First-principles data

## LiSi2N3 in Cmc21, (110) surface, 4.6 Å film
PBE+D3 results
remark: doubtful: it includes the strain energy of another functional's geometry
γ_surf: 1.98 J/m²

## VCo4Ni3Si4 in Pm
r²SCAN results
density of electronic states g(E) within roughly 0.4 eV on either side of the Fermi level: 0.778 states/eV per atom

## Ti3Hf2C2N3 in R3m, neutral vacant titanium site (site 3 of 3), 40-atom cell, from the pure elements
MACE-MPA-0 (machine-learned potential) results
E_form: 5.60 eV

## MnCoNi2 in F-43m, (110) surface, 5.9 Å film
PBEsol results
average nearest-neighbor distance ⟨d_NN⟩: 2.363 angstrom
extent of the slab's atomic coordinates along the surface normal: 4.202 angstrom
closest atom–atom distance: 2.299 angstrom